DFT results

compound	system	method	remark	result
layered hexagonal GaN alloyed with Mg and Ta (4.17% and 2.08% of the cation sublattice, respectively), flat layers imposed	zero pressure, one Ga<sub>45</sub>Mg<sub>2</sub>TaN<sub>48</sub> SQS	r2SCAN+rVV10	not checked against measurements	lattice constant a 3.317 Å; lattice constant c 4.686 Å
polar orthorhombic (Pca21) HfO<sub>2</sub> with Ca on 6.25% of the cation sites and Nb on 12.5% of the cation sites	zero pressure, one Hf<sub>26</sub>Nb<sub>4</sub>Ca<sub>2</sub>O<sub>64</sub> SQS	r2SCAN+rVV10	not checked against measurements	lattice constant a 5.234 Å; lattice constant b 5.015 Å; lattice constant c 5.063 Å
ZnO in the flat-layer P6_3/mmc-type hexagonal structure (planarity imposed), 8.33% of cation sites occupied by Ca	epitaxially strained to the (0001) plane of the wurtzite phase at -1% biaxial strain, single Zn<sub>44</sub>Ca<sub>4</sub>O<sub>48</sub> SQS	r2SCAN meta-GGA	not checked against measurements	lattice constant a 3.249 Å; lattice constant c 5.078 Å
polar orthorhombic (Pca21) Hf0.25Zr0.75O2 with Gd on 6.25% of the cation sites and compensating vacancies on 1.56% of the O sites	stress-free, one quasi-random Zr23Hf7Gd2O63 cell	r2SCAN meta-GGA	not checked against measurements	lattice constant a 5.294 Å; lattice constant b 5.081 Å; lattice constant c 5.120 Å
rock salt Al0.75Sc0.25N with As on 2.08% of the anion sites	zero pressure, one Al<sub>36</sub>Sc<sub>12</sub>N<sub>47</sub>As SQS	DFT-LDA	not checked against measurements	lattice constant a 4.167 Å
B3-type AlN with cation-site occupancies of 16.7% B and 16.7% Gd	zero pressure, one Al<sub>32</sub>B<sub>8</sub>Gd<sub>8</sub>N<sub>48</sub> SQS	DFT (PBEsol)	not checked against measurements	lattice constant a 4.433 Å
Y-doped AlN in the planar-constrained layered hexagonal phase (25% overall cation substitution, dopants only in every other (0001) plane)	Al<sub>36</sub>Y<sub>12</sub>N<sub>48</sub> supercell, cell shape and volume relaxed to zero stress	r2SCAN meta-GGA	not checked against measurements	lattice constant a 3.581 Å; lattice constant c 4.268 Å
AlN in the flat-layer P6_3/mmc-type hexagonal structure (planarity imposed), 33.3% of cation sites occupied by Y	epitaxially strained to the (0001) plane of the wurtzite phase at -2% biaxial strain, single Al<sub>32</sub>Y<sub>16</sub>N<sub>48</sub> SQS	DFT (PBEsol)	not checked against measurements	lattice constant a 3.283 Å; lattice constant c 5.089 Å
layered hexagonal (held flat) Al0.75Sc0.25N with O on 6.25% of the anion sites and compensating vacancies on 2.08% of the cation sites	clamped to the wurtzite phase's (0001) plane at -2% biaxial strain, one quasi-random Al35Sc12N45O3 cell	DFT-LDA	not checked against measurements	lattice constant a 3.139 Å; lattice constant c 4.494 Å
polar orthorhombic (Pca21) ZrO<sub>2</sub> with C on 1.56% of the anion sites and compensating vacancies on 1.56% of the O sites	Zr<sub>32</sub>CO<sub>62</sub> supercell, cell shape and volume relaxed to zero stress	HSE06 hybrid DFT	not checked against measurements	lattice constant a 5.246 Å; lattice constant b 5.077 Å; lattice constant c 5.102 Å
layered h-Al<sub>0.67</sub>Sc<sub>0.33</sub>N (constrained flat) doped with 4.17 cat.% Zn and with O on 4.17% of the anion sites	zero pressure, one Al<sub>30</sub>Sc<sub>16</sub>Zn<sub>2</sub>N<sub>46</sub>O<sub>2</sub> SQS	DFT (PBEsol)	not checked against measurements	lattice constant a 3.432 Å; lattice constant c 4.300 Å
rock-salt CaO with 2 Be for Ca in 16 formula units	one quasi-random cell, stress-free, space group P-1, pseudocubic axes a ≤ b ≤ c	r2SCAN+rVV10	not checked against measurements	lattice constant a 4.740 Å; lattice constant b 4.747 Å; lattice constant c 4.760 Å; volume per formula unit 26.74 Å³; largest deviation of a cell angle from 90° 2.0 degrees
layered hexagonal AlN alloyed with B and Lu (4.17% and 4.17% of the cation sublattice, respectively), flat layers imposed	zero pressure, one Al<sub>44</sub>B<sub>2</sub>Lu<sub>2</sub>N<sub>48</sub> SQS	r2SCAN meta-GGA	not checked against measurements	lattice constant a 3.279 Å; lattice constant c 4.244 Å
layered hexagonal (held flat) AlN with Ca on 16.7% of the cation sites and Zr on 16.7% of the cation sites	clamped to the wurtzite phase's (0001) plane at +3% biaxial strain, one quasi-random Al32Ca8Zr8N48 cell	r2SCAN+rVV10	not checked against measurements	lattice constant a 3.405 Å; lattice constant c 4.517 Å
(Li, F)-codoped rock-salt MgO (1 Li replacing Mg, 1 F replacing O, 16 formula units)	lowest-energy configuration found, zero stress, space group I4mm, pseudocubic axes with a ≤ b ≤ c	DFT-LDA	not checked against measurements	lattice constant a 4.154 Å; lattice constant b 4.163 Å; lattice constant c 4.163 Å; volume per formula unit 18.00 Å³
polar o-phase HfO<sub>2</sub> (Pca2_1) doped with Sr on 3.12% of cation sites, with 1.56% of the O sites vacant for charge compensation and a further 3.12% vacant uncompensated	zero pressure, one Hf<sub>31</sub>SrO<sub>61</sub> SQS	DFT (PBEsol)	not checked against measurements	lattice constant a 5.238 Å; lattice constant b 5.016 Å; lattice constant c 5.050 Å